Calculated properties

[LAK] ilmenite (TiFeO3): density of states within about 0.2 eV of the Fermi energy = 0.184 states/eV per atom, spin polarization near E_F = -100 %, maximum site-projected spin moment = 3.758 Bohr magnetons; vs experiment: ordered moment 4 μB (for Fe, approximate, neutron diffraction)
[PW91] monoclinic WMoSi4 (C2/m, No. 12), +2% biaxial strain in the (001) plane: density of states within about 0.2 eV of the Fermi energy = 0.104 states/eV per atom
[vdW-DF-cx] tetragonal LaGaGe (I41md, No. 109): density of states within about 0.2 eV of the Fermi energy = 0.349 states/eV per atom
[DFT-PBEsol] hexagonal Ni6Ge2P (P-62m, No. 189), at 2 GPa: density of states within about 0.2 eV of the Fermi energy = 0.223 states/eV per atom
[DFT (LDA)] hexagonal WSnS2Te2 (P-6m2, No. 187), at 6 GPa: density of states within about 0.2 eV of the Fermi energy = 0.376 states/eV per atom
[DFT (LDA)] cubic NiPd2In (F-43m, No. 216): density of states within about 0.2 eV of the Fermi energy = 0.525 states/eV per atom, avg. Fermi velocity v_F = 5.099 10⁵ m/s
[DFT-PBE] hexagonal RhCo (P-6m2, No. 187): density of states within about 0.2 eV of the Fermi energy = 1.174 states/eV per atom, avg. Fermi velocity v_F = 3.458 10⁵ m/s, spin polarization near E_F = -6.93 %, maximum site-projected spin moment = 1.893 Bohr magnetons
[r2SCAN+SOC] TaWAl6 (P4/mmm): density of states within about 0.2 eV of the Fermi energy = 0.408 states/eV per atom
[DFT-PBE] tetragonal HfTiN2 (P4/mmm, No. 123), +3% biaxial strain in the (001) plane, other dimensions held: density of states within about 0.2 eV of the Fermi energy = 0.434 states/eV per atom, avg. Fermi velocity v_F = 7.023 10⁵ m/s
[DFT-r2SCAN] rhombohedral MgZn3Se4 (R-3m, No. 166) (remark: doubtful): density of states within about 0.2 eV of the Fermi energy = 0.054 states/eV per atom
[WC] monoclinic WCrB8 (C2/m, No. 12), +3.6% biaxial strain in the (001) plane: density of states within about 0.2 eV of the Fermi energy = 0.137 states/eV per atom
[DFT-PBEsol] cubic Hf4CN3 (Pm-3m, No. 221), on the lattice of Nb4CN3: density of states within about 0.2 eV of the Fermi energy = 0.244 states/eV per atom
[PBE+rVV10L] rock-salt ScN (Fm-3m): density of states within about 0.2 eV of the Fermi energy = 0.024 states/eV per atom, G_Hill = 159.7 GPa, isotropic Young's modulus in the Voigt–Reuss–Hill (VRH) scheme = 380.0 GPa, C11 = 404.9 GPa, C12 = 103.9 GPa, C44 = 166.1 GPa
[optB88-vdW] hexagonal ScBN2 (P-6m2, No. 187), on the lattice of AlBN2 (remark: doubtful): density of states within about 0.2 eV of the Fermi energy = 0.117 states/eV per atom
[DFT-PBE] rhombohedral ZnSnAsSb (R3m, No. 160), -1% uniaxial strain along [1-100]: density of states within about 0.2 eV of the Fermi energy = 0.051 states/eV per atom
[DFT (LDA)] tetragonal ThPt2Si2 (I4/mmm, No. 139): density of states within about 0.2 eV of the Fermi energy = 0.498 states/eV per atom